DFT results

[PBEsol ΔSCF on r2SCAN+rVV10 geometries] monoclinic HfO2(-111) hydroxylated to 2.3 bridged and 2.3 terminal OH groups/nm², C atom (in C3H9HfNO; bonded to 3 H and C) of the adsorbed product of the step (O)2Hf(NEtMe)2* + H2O → (O)2Hf(NEtMe)(OH)* + HNEtMe (earlier: Hf(NEtMe)4 binds at O-H and loses NEtMe as HNEtMe, then the grafted group loses NEtMe as HNEtMe to another O-H), areal coverage of 0.76 per square nanometer (remark: not checked against measurements; the product may have lower forms): C 1s photoelectron peak shift on the binding-energy scale, taking C bonded to 3 H and one C in vapor-phase TEMAH as zero = 0.00 eV
[transition-state theory on ωB97M-V//PBE0-D3(BJ)] the gas-phase reaction TeEt2 + H2O → TeEt(OH) + C2H6 (remark: not checked against measurements; the barrier from the reactants' complex may be much higher): base-10 logarithm of the per-molecule reaction rate in s⁻¹ at 200 °C and p(co-reactant) = 100 Pa = -26.6, base-10 logarithm of the per-molecule reaction rate in s⁻¹ at 300 °C and p(co-reactant) = 100 Pa = -21.5, base-10 logarithm of the per-molecule reaction rate in s⁻¹ at 400 °C and p(co-reactant) = 100 Pa = -17.8
[r2SCAN] Cu substituting for Ru at the coincidence interface of RuAl(110) with N-terminated TiN(111), one solute atom per 1.64 nm², matched at 13:21 surface cells, rotated by 11.3°, TiN strained by 1.7% and -1.2% (remark: this method missed its lab check; an idealized interface, with no sites tried inside the TiN; the host has moments that may be an artifact): Rice-Wang ΔW_sep per solute, solute retained on the cleaved TiN surface (< 0 embrittling) = 0.91 eV, solute-induced change in the work of separation per unit area, with the solute left on the TiN fracture surface = 0.09 J m-2
[transition-state theory on HSE06-D3(BJ)//r2SCAN+rVV10] otherwise clean silicon(001)-2×1, strained by +1.5% in-plane, reaction SiH2* → SiH* + H* (decomposition of an adsorbed fragment; the group's H moves to a surface Si atom that is two bonds from its site) bridging the two atoms of one dimer (Si and Si), surface supercell of 2.44 nm² (remark: r2SCAN+rVV10 missed its lab check on barriers; the path was followed in a higher electronic state): log10 of the rate constant in s⁻¹ at 400 °C = 3.3, log10 of the rate constant in s⁻¹ at 600 °C = 5.5, log10 of the rate constant in s⁻¹ at 800 °C = 6.9, log10 of the rate constant in s⁻¹ at 1000 °C = 7.9
[scalar-relativistic r2SCAN] isolated neutral Ar–Pb atom pair, most stable electronic state found within the spin-unrestricted approach: S² expectation value at an internuclear distance of 0.7 Å = 2.01, S² expectation value at an internuclear distance of 0.8 Å = 2.01, S² expectation value at an internuclear distance of 0.9 Å = 2.01, S² expectation value at an internuclear distance of 1 Å = 2.01, S² expectation value at an internuclear distance of 1.1 Å = 2.01, S² expectation value at an internuclear distance of 1.2 Å = 2.01
[ωB97X-D3(BJ)] homogeneous gas-phase protolytic reaction between RuF5 and N2H4 producing Ru(NH2NH)F4 and HF (remark: spin-contaminated): interatomic distance R(Ru-N) of the newly created bond in the first product = 1.84 Å, first-product Mayer bond order for the newly created Ru–N bond = 1.13, net atomic charge of Ru in the first product by Hirshfeld partitioning = 0.79 e
[RPBE on r2SCAN geometries] Mo-site vacancy in a-Mo2C, mean across local environments, one per site (remark: not checked against measurements; a learned potential made the glass; sites were chosen for an easy hop of the host's atom): migration barrier for a neighbouring Mo atom jumping into the vacancy = 0.82 eV
[ωB97X-D3(BJ)] gaseous Zr(NMe2)2⁻, doublet, anion of: bis(dimethylamido)zirconium: zero-point energy correction = 4.395 eV